Compound; Space group; System; experimental value; Theory; Result
8H-ZnS; -; -; ZnS (phase not stated): hole mass 0.58 m_e; DFT (LDA); harmonic average of the effective mass of holes over crystal directions 0.375 m_0
GeBi2SeTe3; Imm2, #44; -; -; PET-OMAD-S (machine-learned potential); volume per atom 31.7 Å3/atom
Ru2Cl3Br3; Amm2; -; -; vdW-DF-C09; compression modulus 30 GPa
ZrN; P63/mmc, #194; biaxial ε∥ = +3%, (0001) plane; -; DFT (PBEsol); "density of states N(E) averaged over approximately EF ± 0.2 eV 0.247 states/eV per atom; strain energy Es 37.40 meV/atom; average in-plane normal stress (+ tensile, − compressive) 16.52 GPa"